Computed values

ZrSnTe₄, two-dimensional crystal; GGA-PBE; lattice constant a 3.986 Å; lattice constant b 7.248 Å; mean distance to the nearest neighbour 2.923 Å; height between the outermost atoms 3.576 Å; shortest distance from Te to its first shell of neighbours 2.912 Å; longest distance from Te to its first shell of neighbours 3.056 Å
GeSc₂Se₂Te₂ [#119]; r²SCAN; volume 26.2 Å³ per atom